| formula | symmetry | method | result |
|---|---|---|---|
| Gd3CuO6 (1-10) | P-1 | r²SCAN+U | valence band maximum below the vacuum level 5.90 eV |
| ThTc3C | Pm-3m | r²SCAN+rVV10 | density 11.77 g/cm3; ΔE vs. competing phases 158 meV per atom; cohesive energy 6.87 eV atom⁻¹; DOS at the Fermi level 0.84 per eV per atom |